formula  space group  system  theory  remark  result
HfSi2N4  Pm  -  DFT (PBEsol)  -  volume per atom 12.2 A^3/atom
Cs3SrPb2Cl9  P-3m1  -  DFT (PBEsol)  -  CBM effective mass 0.47 mₑ
Ag  -  (001) facet, 4.0 Å slab  DFT-LDA  -  average DOS within approximately ±0.2 eV of the Fermi level 0.317 states/eV per atom
cubic CdO  F-43m  aluminum dopant on a cadmium site, on 1 of 16 sublattice sites  WC  -  calculated HOMO-LUMO gap 0.000 eV
trigonal PtSeTe  P-3m1  (10-10) facet, 13.6 Å slab  DFT (PBEsol)  -  work function φ 5.05 eV
fluorite-type LaH2  Fm-3m  (110) surface, 5.9 Å film  revPBE+D3(BJ)  -  work function φ 1.69 eV
trigonal GeSiCSn  P3m1  (11-20) facet, 7.4 Å slab  DFT (r2SCAN)  -  electron affinity χ 4.25 eV
tetragonal Na2SeO  P4/mmm  neutral selenium-site vacancy, simulation box of 32 atoms  PBE+D3(BJ)  doubtful: the average over energy may be far from the value at the Fermi level itself, and can even change the other way  average DOS within approximately ±0.4 eV of the Fermi level 0.498 states/eV per atom